DFT results

Calculations on gaseous Ru(NH2NH)Cl3 with ωB97M-V//ωB97X-D3(BJ) yield a ground-state spin multiplicity of 3.
Calculations on gaseous Mo(SiF3)F4 with ωB97M-V//ωB97X-D3(BJ) yield a ground-state spin multiplicity of 2.
With ωB97M-V//ωB97X-D3(BJ), we obtain for gaseous Cr(CO)5(SMe2)⁺ (cation of: pentacarbonyl(dimethyl sulfide)chromium) a spin multiplicity of the ground state of 2.
Calculations on gaseous Co(EtCp)Cl with ωB97M-V//ωB97X-D3(BJ) yield a ground-state spin multiplicity of 4.
With ωB97M-V//ωB97X-D3(BJ), we obtain for gaseous V(SiMe3)Cl3⁻ (anion of: trichloro(trimethylsilyl)vanadium) a spin multiplicity of the ground state of 3.
With ωB97M-V//ωB97X-D3(BJ), we obtain for gaseous Fe(CO)3(PF3)⁻ (anion of: tricarbonyl(trifluorophosphine)iron) a spin multiplicity of the ground state of 2.
Calculations on gaseous RuF4I with ωB97M-V//ωB97X-D3(BJ) yield a ground-state spin multiplicity of 4.
Calculations on gaseous MnCp(CO)(OH2) (name: aqua(carbonyl)(cyclopentadienyl)manganese) with ωB97M-V//ωB97X-D3(BJ) (remark: a ground state's spin is unsure) yield a spin multiplicity of the ground state of 5.
With ωB97M-V//ωB97X-D3(BJ), we obtain for gaseous WH4Br a ground-state spin multiplicity of 2.